{"compound": "BaPbCa2Te4", "space_group": "P4/mmm, No. 123", "method": "HSE06", "calculated band gap [eV]": 1.82}
{"compound": "Ba3Zn2Ge4", "space_group": "C2/m", "method": "r2SCAN", "energy of formation [eV/atom]": -0.62}
{"compound": "VNbO4", "space_group": "Pmma, No. 51", "system": "neutral hydrogen in an interstitial position, vs. pure elements, 24 atoms/cell", "method": "r2SCAN", "defect formation energy [eV]": 1.27}
{"compound": "Sc8ZnPt15", "space_group": "C2, No. 5", "method": "rev-vdW-DF2", "density of states within about 0.4 eV of the Fermi level [states/eV per atom]": 0.281}
{"compound": "CaPd4Ga6", "space_group": "P-6m2, No. 187", "system": "nickel substitutional on palladium (9-fold site), 1 out of 12", "method": "MACE-MPA-0 (machine-learned potential)", "substitution energy [eV]": 0.30}
{"compound": "Sc6Sn2O", "system": "(0001) film, about 10 Å thick (on the ordered crystal's own axes)", "method": "HSE12s", "work function [eV]": 3.94}
{"compound": "BaPd2Ga", "space_group": "P63/mmc", "system": "(11-20) surface, 8.8 Å film", "method": "r2SCAN", "mean distance to the nearest neighbour [Å]": 2.715, "distance between the film's outermost nuclei [Å]": 7.227, "shortest distance between two atoms [Å]": 2.525}
{"compound": "Co4NiAl5", "space_group": "P4/mmm", "method": "HSE06", "density of states within about 0.2 eV of the Fermi level [states/eV per atom]": 0.252}
{"compound": "Ti5CN4 (110)", "space_group": "I4/mmm, No. 139", "system": "t_film = 8.4 Å", "method": "LDA", "density of states within about 0.2 eV of the Fermi level [states/eV per atom]": 0.397}
{"compound": "In3AsSSe2", "space_group": "Pmn21", "system": "Ge substituting for As, 1 in 4", "method": "r2SCAN+SOC", "remark": "doubtful: it includes the strain energy of another functional's geometry", "substitution energy [eV]": 1.38}
{"compound": "CsH4AlO2F4", "space_group": "C2/c, No. 15", "system": "neutral fluorine vacancy (site 1 of 2), supercell size: 24 atoms", "method": "optPBE-vdW", "net spin moment of the cell [μB]": 1, "largest spin moment on one atom [μB]": 0.071}
{"compound": "Sr2Pt3Sn", "space_group": "R-3m, No. 166", "system": "lanthanum substitutional on strontium, 1 out of 8", "method": "PET-OMat-S (machine-learned potential)", "substitution energy [eV]": -0.49}
{"compound": "Cd4Hg2S5Te", "space_group": "C222, No. 21", "system": "neutral sulfur-on-mercury antisite, vs. pure elements, 24 atoms/cell", "method": "HSE06", "remark": "doubtful: it includes the strain energy of another functional's geometry", "defect formation energy [eV]": 2.44}
{"compound": "Rb2N3I (100)", "space_group": "P4/mbm, No. 127", "system": "t_film = 6.2 Å", "method": "PBEsol", "surface energy [J/m2]": 0.16}
{"compound": "Mg2ZnTe3 (010)", "space_group": "Cc, No. 9", "system": "t_film = 20.1 Å", "method": "r2SCAN", "electron affinity [eV]": 3.25}
{"compound": "ScZrRuIn", "space_group": "P4mm", "system": "(110) surface, 11.4 Å film", "method": "HSE06", "remark": "doubtful: it includes the strain energy of another functional's geometry", "surface energy [J/m2]": 1.66}
{"compound": "CdI2-type ZrTe2", "system": "silver substitutional on zirconium, 1 out of 9", "method": "rVV10", "density of states within about 0.4 eV of the Fermi level [states/eV per atom]": 0.434}
{"compound": "Mg14ZnGa", "space_group": "P-6m2, No. 187", "method": "WC", "density of states within about 0.4 eV of the Fermi level [states/eV per atom]": 0.364}
{"compound": "MgZrPdCu (110)", "space_group": "F-43m, No. 216", "system": "t_film = 9.1 Å", "method": "optB88-vdW", "density of states within about 0.2 eV of the Fermi level [states/eV per atom]": 0.793}
{"compound": "Mg2Cd4SSe5", "space_group": "Pm, No. 6", "system": "antimony substitutional on selenium (site 1 of 5), 1 out of 10", "method": "HSE06", "calculated widest gap near the Fermi level [eV]": 0.879, "calculated gap between filled and empty levels [eV]": 0.000, "net spin moment of the cell [μB]": 1, "largest spin moment on one atom [μB]": 0.458}
{"compound": "K3TcC4N4O2", "space_group": "P-1, No. 2", "system": "neutral potassium vacancy (4-fold site), vs. pure elements, 28 atoms/cell", "method": "MACE-MPA-0 (machine-learned potential)", "defect formation energy [eV]": 3.41}
{"compound": "La2Cu2Ga (101)", "space_group": "P4/mbm, No. 127", "system": "t_film = 7.0 Å", "method": "WC", "density of states within about 0.2 eV of the Fermi level [states/eV per atom]": 0.800}
{"compound": "La4BiAsSe2", "space_group": "P2/m, No. 10", "system": "neutral native lanthanum interstitial, supercell size: 32 atoms", "method": "r2SCAN", "largest shift of a host atom [Å]": 0.523}
{"compound": "MgPb4Se5 (010)", "space_group": "C2/m, No. 12", "system": "t_film = 8.4 Å", "method": "HSE06", "ionization energy [eV]": 5.13}